DFT results

HSE06 ΔSCF on r²SCAN+rVV10 geometries gives an O atom (bonded to 2 Si of the surface) of reacted MoO2Cl2 (split into Cl2HMoO (with H from the slab, on Si) and O (on Si)) on silicon (100) surface in the 2×1 reconstruction with one hydrogen atom bonded to each dimer atom (adsorbed at a surface density of 0.85 × 10¹⁴ per cm²) (remark: its lab check passed, but had no case like this; other products may be lower) an O 1s binding energy (referenced to the vacuum level of the adsorbate-free surface, calibrated to one measured line) of 535.71 eV.

PBEsol gives Mg-doped zinc-blende ZnO (75% of cations replaced) (zero pressure, one Mg<sub>36</sub>Zn<sub>12</sub>O<sub>48</sub> SQS) (remark: not checked against measurements) a relative energy (wurtzite phase = 0) of 48.4 meV per formula unit.

HSE06 on r²SCAN geometries gives an In atom (with a share of the trapped electrons; neighbours O at 2.12, 2.14 and 2.18 Å; nearest metal In at 2.90 Å; 3.11 Å from the defect) at interstitial H (charge -1; as a hydroxyl; nearest metals Ga at 2.5 Å, Ga at 2.6 Å, Zn at 2.6 Å, In at 2.7 Å and Ga at 2.8 Å) in a-InGaZnO<sub>4</sub> (cooling rate 270 K/ps) (remark: such values missed their lab check, which had only other elements; a learned potential made the glass; it may ionize in a larger cell; metals trap two of the electrons, and in HSE06 such forms are almost never as stable as charge +1; includes a lasting rearrangement of the glass) a ¹¹⁵In quadrupolar coupling constant C_Q of -293 MHz and an EFG asymmetry parameter η of 0.16.

ωB97M-V/SMD//B3LYP-D4 predicts that the first transition state in the aqueous cleavage of the Si-Si bond of Si(SiH3)2(OH)-SiH3 (a cluster model of silicon) by OH⁻ with N(CH3)4⁺ (3 further explicit waters, etchant at 1 mol/L, its parts already together, associative path; at this point: Si-O forms) has a WBI(Si–Si_leaving) of 0.90, an IAO charge on the central Si atom of 0.60 e, an IAO charge on the leaving Si of 0.29 e and a Wiberg index for the partially formed Si-O bond of 0.13.

r2SCAN predicts that the point defect Zn<sub>i</sub> in c-BN (charge state +2) has an on-site IFC of Zn (softest axis) of 12.2 eV/Å², an on-site force constant of Zn along the intermediate principal axis of 32.5 eV/Å² and an on-site IFC of Zn (stiffest axis) of 47.2 eV/Å².

r²SCAN + T-matrix and Boltzmann transport gives Ta on Ge's site in diamond-cubic Ge (space group Fd-3m) (charge -1, 2 unpaired electrons, no free-carrier scattering, 1e20 defects/cm³) (remark: this method missed its lab check on dopants that give free carriers; leaves out scattering by the defect's spin or reorientation) an average phonon-defect scattering rate at 0.5 THz due to force-constant changes only of 0.063 ns⁻¹, an average phonon-defect scattering rate at 1 THz due to force-constant changes only of 1.2 ns⁻¹, an average phonon-defect scattering rate at 1.5 THz due to force-constant changes only of 11 ns⁻¹, an average phonon-defect scattering rate at 2 THz due to force-constant changes only of 100 ns⁻¹, an average phonon-defect scattering rate at 3 THz due to force-constant changes only of 56 ns⁻¹ and an average phonon-defect scattering rate at 4 THz due to force-constant changes only of 10 ns⁻¹.

r2SCAN predicts that a Zn atom (bonded to 4 O at 1.92 to 2.05 Å) in non-crystalline In–Ga–Zn oxide with [In]:[Ga]:[Zn] = 1:2:1 (quenched, defect-free, sample ID 4) (remark: such values missed their lab check; a learned potential made the glass) has a C_Q (e²qQ/h) of ⁶⁷Zn of -20.6 MHz and an EFG asymmetry parameter η of 0.83.

CCSD(T)//ωB97X-D3(BJ) predicts that the removal of one hydrogen atom from an isolated IrHCl3 molecule to leave IrCl3 (remark: not checked against measurements) has a D_0 of 2.65 eV.

CCSD(T)//ωB97X-D3(BJ) gives the gas-phase dissociative ionization e⁻ + In(O)Me → InMe + O⁺ + 2 e⁻ (remark: not checked against measurements) a thermochemical threshold at 0 K of 16.95 eV.

r²SCAN molecular dynamics predicts that one impact of a neutral 14.3 eV Xe atom on clean Pt(111) (projectile launched 45° from the normal, aimed to miss one top-layer platinum atom by 1.59 Å and another by 1.69 Å, 0 K substrate, depths taken from the highest host atom, negative above it) (remark: one trajectory, not a mean) has a projectile nearest-neighbour distance after 83.9 fs of 2.09 angstrom, a projectile nearest-neighbour distance after 91.2 fs of 2.15 angstrom, a projectile nearest-neighbour distance after 130.7 fs of 2.39 angstrom, a projectile nearest-neighbour distance after 168.8 fs of 2.99 angstrom, a projectile nearest-neighbour distance after 224.5 fs of 4.02 angstrom and a projectile nearest-neighbour distance after 261.6 fs of 4.61 angstrom.

HSE06 (relaxed in HSE06) predicts that amorphous indium zinc oxide (In:Zn = 2:1 in atomic ratio) with interstitial hydrogen (mean value over the sites) (remark: a learned potential made the glass; not checked against measurements; only 9 of 32 sites gave a value; in r2SCAN it would probably ionise first at most sites; a larger cell would probably lower r2SCAN's barrier at most sites) has a lowest single-hop barrier from metal-bound H to hydroxyl, charge state -1 of 1.23 eV.

HSE06 ΔSCF gives an O atom (bonded to 3 Si at 1.75 to 1.82 Å; 2.1 Å from the defect's centre; 2.1 Å into the Si from the interface) at a regular Si-Si bond with added H (charge +1; 1.1 Å into the Si from the interface) in a stack of SiO2 on Si(001) (model 3) (remark: atoms' shifts narrowly missed their lab check; one small model of the interface; the named bond stays whole, and another breaks) a XPS binding-energy shift of O 1s from the same atom's defect-free value of 2.17 eV.

BEEF-vdW on rev-vdW-DF2 geometries gives an ordered monolayer of the amine C8H19N (R-NH2 → RNH2*, R = octyl) on clean Co(0001) (remark: this kind of calculation missed its lab check) a surface coverage that minimizes the energy per molecule (out of 3.81, 4.76 and 5.44) of 4.76 molecules/nm².

LDA gives Co at the Σ27 (115)[1-10] symmetric tilt grain boundary in fcc Cu (dopant on Cu site, 3.01 dopant atoms/nm²) (remark: may depend on the cell's size; the solute's site lies off the boundary plane) a Co impurity moment of 1.45 μB.

r2SCAN predicts that an O atom (bonded to 2 In, 1 Ga and 1 Zn at 1.94 to 2.32 Å) in amorphous In-Ga-Zn oxide (In:Ga:Zn = 2:1:1) (defect-free, quenched sample 1) (remark: such values missed their lab check; a learned potential made the glass) has a nuclear quadrupole coupling constant C_Q of ¹⁷O of 2.37 MHz and an EFG asymmetry parameter η of 0.56.

transition-state theory on r²SCAN+rVV10 predicts that the reaction C2H2(g) → C2H2* (addition to dangling bonds; one C atom bonds to each site) at the two atoms of one dimer (bare Ge and bare Ge) on otherwise H-passivated Si(001)-2×1 surface (2.36 nm² simulation cell) (remark: this method missed its lab check on barriers) has a log₁₀ of the first-order rate constant for reaction from the adsorbed state, in s⁻¹, at 800 °C of 11.1 and a log₁₀ of the first-order rate constant for reaction from the adsorbed state, in s⁻¹, at 1000 °C of 11.2.